DFT results

According to DFT-r2SCAN, In7Cu2Ag2Au (P2) (at 2 GPa) has a density of states within about 0.4 eV of the Fermi level of 0.342 states/eV per atom.

According to DFT-HSE06, GdLaO2S (P3m1) has a calculated band gap of 4.24 eV.

At the DFT-PBEsol level, L10 NiCo (at 10 GPa) shows a density of states within about 0.2 eV of the Fermi level of 1.037 states/eV per atom, a mean Fermi velocity of 3.560 10⁵ m/s, a spin polarisation near the Fermi level of -72.76 % and a largest spin moment on one atom of 1.709 μB. Experiment gives NiCo (Fm-3m) at ambient pressure an ordered moment of 1.8 μB (for Co, neutron diffraction).

At the DFT-r2SCAN level, berlinite (aluminum orthophosphate) shows an electron effective mass of 0.51 electron masses.